Calculated properties

Within PBEsol, BaPbSe2 in R-3m, no. 166 is found to have a lowest Γ-point phonon frequency excluding acoustic modes (imaginary reported as negative) of 46.78 cm⁻¹, a direction-averaged optical dielectric constant of 8.742 and a n_∞ (orientational average) of 2.957. AlGaS2Se in Cm, no. 8 (biaxially strained by +1% in the (100) plane) was studied in r2SCAN, where its lowest Γ-point phonon frequency excluding acoustic modes (imaginary reported as negative) equals 92.30 cm⁻¹, its direction-averaged optical dielectric constant equals 5.231 and its n_∞ (orientational average) equals 2.287. Within r2SCAN, BiO6SbSr2 in R-3, no. 148 (pressure: 8 GPa) is found to have a low-frequency dielectric constant of 24.5. Within r2SCAN, Cs3NbO9Ta2 in Cmmm, no. 65 is found to have a theoretical minimum vertical band gap of 2.018 eV.